First-principles data

the reaction Hf(N(CH3)2)3(Cp)* → Hf(N(CH3)2)2(Cp)* + N(CH3)2* on Si-terminated HfSi(210) (axes b < c < a) by rev-vdW-DF2 (remark: this method puts whole depositions too far uphill) => reaction energy (each species adsorbed separately) -1.54 eV
the reaction CH3CH(CH3)NCCH3* → CH3C(CH3)NCCH3* + H* on Al-terminated Ni2Al3(10-11) by RPBE//rev-vdW-DF2 (remark: not checked against measurements) => reaction energy (each species adsorbed separately) 0.21 eV
the reaction Al(Me-amd)(C2H5)2* → Al(C2H5)2* + Me-amd* on Al-terminated NiAl(100), Me-amd: N,N'-dimethylacetamidinate by r2SCAN+rVV10//rev-vdW-DF2 (remark: this method puts whole depositions too far uphill; a bond is so stretched that an adsorbate may be little more than its pieces) => reaction energy (each species adsorbed separately) 0.23 eV
the reaction HfI* → Hf* + I* on Hf/N-terminated HfN(100) by optB88-vdW//rev-vdW-DF2 (remark: this method puts whole depositions too far uphill) => reaction energy (each species adsorbed separately) 0.46 eV
sphalerite-structure ZnS(110), one H2S for every top Zn, with one third split into SH plus H, etch step *Zn + *SH + HCl(g) → *Zn-Cl + H2S(g) (HCl turning SH into H2S), simulation cell with a 1.22 nm² cross-section parallel to the surface by ωB97M-V//r2SCAN+rVV10 (remark: not checked against measurements; the product is barely a minimum; the reference surface relaxed to a lower form) => reaction energy (from the separated reactants to the adsorbed products, before desorption) 0.09 eV
reaction Cu(C2H5)* → Cu* + C2H5* on Al/Cu-terminated θ-CuAl2(101) by RPBE//rev-vdW-DF2 (remark: this method puts whole depositions too far uphill) => reaction energy (each species adsorbed separately) -0.36 eV
the reaction NH3* → NH2* + H* on Ru(10-15) precovered with 1.8 PhEt per nm², 1.69 nm² cell, PhEt: ethylbenzene by optB88-vdW//rev-vdW-DF2 (remark: not checked against measurements) => reaction energy (each species adsorbed separately) -0.76 eV
elementary step Mo(CH3)Cl3* + H* → MoCl3* + CH4* on Mo(111) by rev-vdW-DF2 (remark: this method puts whole depositions too far uphill) => reaction energy (each species adsorbed separately) -0.22 eV
H transfer from adsorbed COOH to the Si/Ti-terminated C54-TiSi2(131) surface (unit cell with a < b < c) to give CO2* and H* by optB88-vdW//rev-vdW-DF2 (remark: not checked against measurements) => reaction energy (each species adsorbed separately) -0.61 eV
the reaction Al(CH3CH(CH2)CH3)2Cl* → Al(CH3CH(CH2)CH3)Cl* + CH3CH(CH2)CH3* on Al/Cu-terminated η2-CuAl(001) (axes b < c < a) by rev-vdW-DF2 (remark: this method puts whole depositions too far uphill) => reaction energy (each species adsorbed separately) -0.17 eV
the reaction Co(CO)3(NO)* → Co(CO)2(NO)* + CO* on Co/Si-terminated CoSi2(110) by rev-vdW-DF2 (remark: this method puts whole depositions too far uphill; a bond is so stretched that an adsorbate may be little more than its pieces; a ligand is bound by another atom than usual) => reaction energy (each species adsorbed separately) -0.66 eV
organosilicate glass (SiCOH) with CH2 as a quarter of its bridges (modelled as Si32C16O48H32), reaction Si-C + H2S → Si-SH + H-C of one molecule with one Si-C bond, at one 1.85 Å bond picked for a low transition state, with the attacked Si bonded to 2 O and 2 C, and the leaving C to 2 H and 2 Si at angles of 106°, 111° and 114° to the bond by r2SCAN on r2SCAN+rVV10 geometries (remark: the same calculation in r2SCAN+rVV10 missed its lab check on reaction energies; the glass is a bond-switching model) => reaction energy (from the free gas and the empty glass, negative if favourable) 0.62 eV